Calculations on rhombohedral GaAl31Sb38 (R3) with r2SCAN+rVV10 yield a magnetic moment of 0.00 μB/atom.
Calculations on tetragonal Pt2CuAl (I4/mmm) with r2SCAN+rVV10 yield a magnetic moment of 0.00 μB/atom.
With r2SCAN+U, we obtain for orthorhombic CaV2O4 (Fddd) a magnetic moment of 0.00 μB/atom.
Calculations on orthorhombic Y5Ni6 (Cmmm) with DFT (r2SCAN) yield a magnetic moment of 0.00 μB/atom.
With r2SCAN+rVV10, we obtain for rhombohedral CsY3Bi2Se2 (R-3m) a magnetic moment of 0.00 μB/atom.
With r2SCAN+U, we obtain for monoclinic Al7TiMo8O24 (Pm) (remark: the magnetic order is undecided) a magnetic moment of 0.03 μB/atom.
Calculations on Na3GeTe3 (P21/c) with r2SCAN+rVV10 yield a magnetic moment of 0.00 μB/atom.
With DFT (r2SCAN), we obtain for cubic Ba2CuPaO6 (Fm-3m) a magnetic moment of 0.00 μB/atom.
With rev-vdW-DF2, we obtain for rhombohedral K3Zn2As2 (R-3m) a magnetic moment of 0.00 μB/atom.
With DFT (r2SCAN), we obtain for rhombohedral Si4BC4P (R3m) a magnetic moment of 0.00 μB/atom.
With DFT (r2SCAN), we obtain for rhombohedral ZnPt3O7 (R-3) a magnetic moment of 0.00 μB/atom.
With DFT (LDA), we obtain for hexagonal ThMg35B72 (P6/mmm) a magnetic moment of 0.00 μB/atom.
Calculations on hexagonal Ta4W4PtC4N3 (P-6m2) with DFT (PBEsol) yield a magnetic moment of 0.00 μB/atom.
With DFT (r2SCAN), we obtain for La2Cd2PdO7 (C2) a magnetic moment of 0.00 μB/atom.
Calculations on monoclinic V13S27 (P21) with r2SCAN+rVV10 (remark: the magnetic order is undecided) yield a magnetic moment of 0.47 μB/atom.
With DFT (r2SCAN), we obtain for cubic K15O8 (F-43m) (remark: the magnetic order is undecided) a magnetic moment of 0.04 μB/atom.